Simulation summary

Task: estimate the HSE06 hybrid DFT result for Sc₂FeAg (110) (P4/mmm) (4.4 Å thick) (remark: doubtful).
Answer: WF 2.92 eV

Q: What does vdW-DF-cx give for the (100) surface of HfWO4 (P4/nmm) (7.1 Å film) (remark: doubtful: the cells may differ in a second way, such as a distortion that only some of them made, so their differences needn't come from the stated change)?
A: The WF is 3.51 eV.

Task: estimate the DFT (PBEsol) result for DyTlSe₂ (112̄0) (R3̄m) (4.1 Å thick).
Answer: WF 5.01 eV

Q: What does DFT (PBEsol) give for the (001) surface of Ta3Al (Cmcm) (9.3 Å film)?
A: The WF is 4.90 eV.

Q: What does r2SCAN meta-GGA give for a (100)-cut slab of Ru₄Ir₄Co (about 8 Å thick, orientation given in the ordered crystal's axes, with rhodium in place of the outermost iridium) (remark: doubtful)?
A: The WF is 4.23 eV.

Q: What does DFT (PBEsol) give for a (110)-cut slab of CrZn₄ (approx. thickness: 13 Å, orientation: {210} (parent cubic basis))?
A: The WF is 4.14 eV.

Task: estimate the HISS result for RuPtNiAl₃ (110) (P4mm) (4.3 Å thick).
Answer: WF 4.77 eV

Q: What does HSE06 hybrid DFT give for a (101̄0)-cut slab of Zr₆AlAs₂ (with a thickness of about 13 Å, orientation given in the ordered crystal's own axes)?
A: The WF is 3.37 eV.

Task: estimate the DFT-LDA result for a two-dimensional crystal of V₂Se (P4/nmm) (layer count 3).
Answer: WF 4.30 eV

Task: estimate the HSE06 hybrid DFT result for a (001)-cut slab of GeO₂ (ca. 10 Å thick, outermost oxygen exchanged for selenium).
Answer: WF 4.78 eV

Task: estimate the mBEEF result for Y₂CuGa (110) (P4/mmm) (12.1 Å thick).
Answer: WF 3.54 eV

Q: What does sX-LDA give for SrSi2-type BaSi₂ (001) (8.3 Å thick) (remark: doubtful: the k-mesh, or the interpolation on it, may be too coarse)?
A: The WF is 3.27 eV.

Task: estimate the r2SCAN+rVV10 result for the (101) surface of IrCoGe4 (P4/mmm) (6.6 Å film).
Answer: WF 4.85 eV

Q: What does r2SCAN meta-GGA give for La₃AuZn₂ (110) (P4/mmm) (5.3 Å thick)?
A: The WF is 2.79 eV.

Task: estimate the EV93 result for Hf₂CoSi₂ (010) (C2/m) (3.8 Å thick).
Answer: WF 3.99 eV

Q: What does r2SCAN meta-GGA give for the (110) surface of Ta5W4Cu (P4/mmm) (9.1 Å film)?
A: The WF is 4.82 eV.